First-principles data

Calculations on a surface W atom (bonded to H and 10 W, and to I of the adsorbate; 0.1 Å above the adsorbate-free surface's top heavy atom) beside reacted HI (split into I (on W) and H (on W)) on uncovered (110) face of tungsten (at a coverage of 0.88/nm²) with r2SCAN+rVV10 (remark: other products may be lower) yield a r(W-H) of 2.03 angstrom, a smallest bonded W–W distance of 2.70 angstrom, a length of the longest tungsten–tungsten bond of 3.20 angstrom and a substrate–adsorbate bond distance d(W–I) of 2.85 angstrom.